- K3AcSc2Te6 in C2/m: r²SCAN+rVV10 avg. Bader vol. (K) 22.6 Å3, avg. Bader vol. (Sc) 12.4 Å3, avg. Bader vol. (Ac) 26.9 Å3, avg. Bader vol. (Te) 50.1 Å3
- orthorhombic Fr$_{2}$Pa$_{2}$S$_{5}$ in #64: r²SCAN+rVV10 avg. Bader vol. (Fr) 39.2 Å3, avg. Bader vol. (Pa) 19.2 Å3, avg. Bader vol. (S) 27.1 Å3
- cubic KHgF$_{3}$ in #221: DFT (r2SCAN) avg. Bader vol. (K) 22.9 Å3, avg. Bader vol. (Hg) 17.5 Å3, avg. Bader vol. (F) 17.2 Å3
- tetragonal Zr$_{2}$Cu$_{2}$Ag in #127: DFT (r2SCAN) avg. Bader vol. (Zr) 14.8 Å3, avg. Bader vol. (Cu) 17.5 Å3, avg. Bader vol. (Ag) 22.1 Å3
- tetragonal Li$_{2}$Zr$_{2}$Ni$_{2}$GaAl in #115: DFT (r2SCAN) avg. Bader vol. (Li) 3.0 Å3, avg. Bader vol. (Zr) 15.4 Å3, avg. Bader vol. (Ni) 21.1 Å3, avg. Bader vol. (Ga) 19.9 Å3, avg. Bader vol. (Al) 14.6 Å3
- tetragonal MgZnS$_{2}$ in #115: DFT (r2SCAN) avg. Bader vol. (Mg) 6.2 Å3, avg. Bader vol. (Zn) 13.5 Å3, avg. Bader vol. (S) 32.3 Å3
- Pd6Zn5In in Cmmm: DFT (r2SCAN) avg. Bader vol. (Pd) 17.0 Å3, avg. Bader vol. (Zn) 11.5 Å3, avg. Bader vol. (In) 15.0 Å3
- monoclinic Cs$_{2}$PuI$_{2}$Cl$_{4}$ in #12: r²SCAN+U avg. Bader vol. (Cs) 41.2 Å3, avg. Bader vol. (Pu) 18.8 Å3, avg. Bader vol. (I) 52.9 Å3, avg. Bader vol. (Cl) 36.5 Å3
- tetragonal Tl$_{4}$CrBr$_{6}$ in #128: r²SCAN+U+rVV10 avg. Bader vol. (Tl) 29.4 Å3, avg. Bader vol. (Cr) 12.6 Å3, avg. Bader vol. (Br) 34.3 Å3
- tetragonal Ba$_{3}$YZn$_{4}$ in #123: DFT (r2SCAN) avg. Bader vol. (Ba) 30.5 Å3, avg. Bader vol. (Y) 19.1 Å3, avg. Bader vol. (Zn) 33.2 Å3
- monoclinic Sb$_{3}$O$_{4}$F in #14: DFT (r2SCAN) avg. Bader vol. (Sb) 21.5 Å3, avg. Bader vol. (O) 14.8 Å3, avg. Bader vol. (F) 15.2 Å3
- orthorhombic PdPtSb in #62: DFT (r2SCAN) avg. Bader vol. (Pd) 17.4 Å3, avg. Bader vol. (Pt) 19.8 Å3, avg. Bader vol. (Sb) 17.9 Å3
- tetragonal CaScSb in #139: r²SCAN+rVV10 avg. Bader vol. (Ca) 15.6 Å3, avg. Bader vol. (Sc) 18.6 Å3, avg. Bader vol. (Sb) 47.8 Å3
- tetragonal TiRh$_{5}$Zn$_{4}$ in #123: DFT (r2SCAN) avg. Bader vol. (Ti) 8.8 Å3, avg. Bader vol. (Rh) 16.8 Å3, avg. Bader vol. (Zn) 10.7 Å3
- trigonal La$_{2}$Pd$_{6}$Si in #164: DFT (r2SCAN) avg. Bader vol. (La) 19.7 Å3, avg. Bader vol. (Pd) 19.4 Å3, avg. Bader vol. (Si) 12.5 Å3
- tetragonal LaFeCuSi$_{2}$ in #119: DFT (r2SCAN) avg. Bader vol. (La) 20.6 Å3, avg. Bader vol. (Fe) 14.0 Å3, avg. Bader vol. (Cu) 14.3 Å3, avg. Bader vol. (Si) 18.4 Å3
- monoclinic CsFe$_{2}$PdCl$_{8}$ in #12: r²SCAN+U+rVV10 avg. Bader vol. (Cs) 37.7 Å3, avg. Bader vol. (Fe) 11.1 Å3, avg. Bader vol. (Pd) 21.2 Å3, avg. Bader vol. (Cl) 30.9 Å3
- LiAg5Br8 in I-4: r²SCAN+rVV10 avg. Bader vol. (Li) 4.0 Å3, avg. Bader vol. (Ag) 18.9 Å3, avg. Bader vol. (Br) 31.4 Å3
- monoclinic MgBr$_{2}$·9H$_{2}$O in #15: r²SCAN+rVV10 avg. Bader vol. (Mg) 4.5 Å3, avg. Bader vol. (O) 18.4 Å3, avg. Bader vol. (H) 2.1 Å3, avg. Bader vol. (Br) 41.6 Å3
- tetragonal gold(I) sulfide (Au$_{2}$S) in #129: r²SCAN+rVV10 avg. Bader vol. (Au) 23.6 Å3, avg. Bader vol. (S) 20.1 Å3
- orthorhombic Y$_{2}$CoPt in #26: DFT (r2SCAN) avg. Bader vol. (Y) 16.5 Å3, avg. Bader vol. (Co) 23.6 Å3, avg. Bader vol. (Pt) 30.6 Å3
- Nb2CuC in P63/mmc: DFT (r2SCAN) avg. Bader vol. (Nb) 13.5 Å3, avg. Bader vol. (Cu) 17.7 Å3, avg. Bader vol. (C) 11.1 Å3
- orthorhombic CrTa$_{2}$O$_{5}$N in #65: r²SCAN+U avg. Bader vol. (Cr) 7.9 Å3, avg. Bader vol. (Ta) 9.2 Å3, avg. Bader vol. (O) 12.3 Å3, avg. Bader vol. (N) 13.3 Å3
- cubic Rb$_{4}$NaNi$_{3}$F$_{12}$ in #229: r²SCAN+U avg. Bader vol. (Rb) 21.8 Å3, avg. Bader vol. (Na) 7.5 Å3, avg. Bader vol. (Ni) 8.3 Å3, avg. Bader vol. (F) 13.3 Å3
- orthorhombic NiRh$_{4}$Pt$_{5}$ in #47: DFT (r2SCAN) avg. Bader vol. (Ni) 10.3 Å3, avg. Bader vol. (Rh) 13.5 Å3, avg. Bader vol. (Pt) 15.8 Å3
- monoclinic Ca$_{8}$AgIn$_{2}$ in #12: DFT (r2SCAN) avg. Bader vol. (Ca) 19.5 Å3, avg. Bader vol. (Ag) 70.2 Å3, avg. Bader vol. (In) 68.7 Å3
- cubic Sr$_{3}$Ca in #221: DFT (r2SCAN) avg. Bader vol. (Sr) 44.5 Å3, avg. Bader vol. (Ca) 79.3 Å3
- HfTiGe4 in Amm2: DFT (r2SCAN) avg. Bader vol. (Hf) 14.1 Å3, avg. Bader vol. (Ti) 10.8 Å3, avg. Bader vol. (Ge) 19.2 Å3
- TaNb2In in P4/mmm: DFT (r2SCAN) avg. Bader vol. (Ta) 19.1 Å3, avg. Bader vol. (Nb) 17.5 Å3, avg. Bader vol. (In) 20.4 Å3
- orthorhombic ZnTlSb in #62: r²SCAN+rVV10 avg. Bader vol. (Zn) 16.8 Å3, avg. Bader vol. (Tl) 27.4 Å3, avg. Bader vol. (Sb) 31.7 Å3
- tetragonal Hf$_{2}$Pt$_{9}$Au in #123: DFT (r2SCAN) avg. Bader vol. (Hf) 11.2 Å3, avg. Bader vol. (Pt) 17.0 Å3, avg. Bader vol. (Au) 16.3 Å3
- rhombohedral BaMgAg$_{2}$ in #166: DFT (r2SCAN) avg. Bader vol. (Ba) 32.1 Å3, avg. Bader vol. (Mg) 11.1 Å3, avg. Bader vol. (Ag) 35.7 Å3